Calculated properties

Within r²SCAN shifted to the HSE06 gap, Na2Al2Se3 in C2/m is found to have an E_onset (direct absorption, α = 1/μm) of 2.91 eV, a calculated onset energy in excess of the band gap Eg of 0.30 eV, an E_onset (direct absorption, α = 10/μm) of 3.43 eV, an absorption coefficient at 589 nm from direct transitions of 0.00 per μm and a maximum theoretical PV efficiency for a 0.5-micrometer-thick absorber (direct absorption only) of 5.2 %.